{"compound": "a-InGaZnO4 cooled at a rate of 3 × 10¹² K/s", "system": "O atom (bonded to 2 In and 1 Ga; to 2 In and 2 Ga without the defect; 3.07 Å from the defect) at an O vacancy holding one H (charge +1; as H on metal; the missing O was bonded to 1 In, 1 Ga and 2 Zn; nearest metals Zn at 1.7 Å, Zn at 1.8 Å, Ga at 2.1 Å, In at 3.0 Å and Zn at 3.2 Å)", "method": "r²SCAN", "remark": "not checked against measurements; a learned potential made the glass; includes a lasting rearrangement of the glass; without the cell's charged background, about 0.2 eV higher per unit of positive charge; with the core hole its sign may differ", "ΔEB(O 1s, initial state) with respect to the pristine-film O average [eV]": -0.40, "initial-state chemical shift of the O 1s XPS binding energy from the same atom's defect-free value [eV]": -0.14}